When LiCu2Al [Fm-3m, No. 225] is calculated with isotropic Eliashberg theory in PBEsol, the isotropic Migdal–Eliashberg critical temperature is 0.0 K.

When CaCu5-type SrPt5 is calculated with isotropic Eliashberg theory in PBEsol, the isotropic Migdal–Eliashberg critical temperature is 0.0 K.

We ran isotropic Eliashberg theory in r²SCAN on Sr5Ga5Si3H2 [R3m] and found that its isotropic Migdal–Eliashberg critical temperature is 3.2 K.

We ran isotropic Eliashberg theory in PBEsol on HfZnAl [Imma] and found that its isotropic Migdal–Eliashberg critical temperature is 0.0 K.